formula	symmetry	functional	calculated E$_{gap}$ [eV]
monoclinic PdAlGe$_{2}$Ir$_{2}$Te$_{3}$	P2$_{1}$/c	HSE06	0.1
KHf10O2N9	P-3m1	r²SCAN	0.0